Q: What does HSE12s give for the (001) surface of MgY2Se3 [I4/mmm] (8.6 Å film) (remark: doubtful: it includes the strain energy of another functional's geometry)?
A: The γ$_{surf}$ is 0.84 J m-2.

Task: estimate the r2SCAN+SOC result for a neutral Pt vacancy defect (Vac$_{Pt}$) in RhPt$_2$Zn [Cmmm] (32-atom supercell).
Answer: density of states N(E) averaged over approximately E$_F$ ± 0.4 eV 0.761 states/eV per atom

Task: estimate the HSE12s result for the PdPbF$_6$(11$\bar{2}$0) surface [R$\bar{3}$m] (3.7 Å thick layer).
Answer: calculated band gap 3.77 eV

Q: What does r2SCAN give for neutral antisite vanadium on the Mo sublattice (next to 8 Mo) in VMo$_6$ [R$\bar{3}$m] (28-atom supercell, Mo-rich conditions)?
A: The formation enthalpy is 0.16 eV.